Calculated properties

Task: estimate the HSE06 result for Zr3VRu4 [Im-3m].
Answer: energy of mixing from VRu and ZrRu in the Pm-3m structure -13.13 meV/atom, Poisson's ratio (Hill average) 0.280, longitudinal speed of sound in a polycrystal 6.076 km/s, transverse speed of sound in a polycrystal 3.358 km/s and elastic Debye temperature 439.0 K